DFT results

Calculations on LuRu2GeSi in Fmm2 with r2SCAN yield a lattice parameter a of 5.903 Å, a unit-cell parameter b of 5.904 Å, a lattice parameter c of 9.551 Å, a crystallographic density Dx of 9.535 g/cm³, an average nearest-neighbor distance of 2.515 Å and an avg. distance from Lu to its 18 NNs of 3.225 Å.
Calculations on Li2MnSnSe4 in I-4 (+1.5% biaxial strain parallel to (001)) with HSE06 yield a lattice parameter a of 6.059 Å, a lattice parameter c of 11.34 Å, a crystallographic density Dx of 4.017 g/cm³, an average nearest-neighbor distance of 2.555 Å, a minimum first-shell distance around Mn of 2.561 Å and a maximum distance from Mn to its first-shell neighbors of 2.561 Å. In experiments on unstrained Li2MnSnSe4 (orthorhombic), the density is 4.126 g/cm³ (calculated from X-ray cell).
With r2SCAN, we obtain for Al2B3N5 in Imm2 (-1% biaxial strain in the (001) plane) a lattice parameter a of 2.732 Å, a unit-cell parameter b of 13.59 Å, a lattice parameter c of 4.027 Å, a crystallographic density Dx of 3.476 g/cm³, an average nearest-neighbor distance of 1.631 Å and a minimum first-shell distance around Al of 1.820 Å.
Calculations on Ge5SiN8 in R-3m with r2SCAN yield a lattice parameter a of 5.755 Å, a lattice parameter c of 14.07 Å, a crystallographic density Dx of 6.211 g/cm³ and an average nearest-neighbor distance of 1.904 Å.
Calculations on Ga4Te3Se3 in P1 (under 8 GPa) with r2SCAN yield a lattice parameter a of 6.596 Å, a unit-cell parameter b of 6.684 Å, a crystallographic density Dx of 6.138 g/cm³, an average nearest-neighbor distance of 2.402 Å, a minimum first-shell distance around Ga of 2.309 Å and a maximum distance from Ga to its first-shell neighbors of 2.600 Å.
With r2SCAN, we obtain for two-layer pseudowollastonite (CaSiO3) in C2/c a lattice parameter a of 11.81 Å, a unit-cell parameter b of 6.846 Å, a lattice parameter c of 10.51 Å, a crystallographic density Dx of 2.923 g/cm³, an average nearest-neighbor distance of 1.742 Å and a β (conventional cell) of 111.3 degrees. Measurements on CaSiO3 (C2/c) find a density of 2.9 g/cm³ (pseudowollastonite).
Calculations on BeZn3Se4 in R3m with HSE06 yield a lattice parameter a of 3.935 Å, a lattice parameter c of 38.71 Å, a crystallographic density Dx of 5.001 g/cm³ and an average nearest-neighbor distance of 2.374 Å.
With HSE06, we obtain for Cd3ZnTe3S in Pmm2 (+1% strain applied along the [001] axis) a lattice parameter a of 4.392 Å, a unit-cell parameter b of 8.963 Å, a lattice parameter c of 6.298 Å, a crystallographic density Dx of 5.476 g/cm³, an average nearest-neighbor distance of 2.636 Å and a minimum first-shell distance around S of 2.503 Å.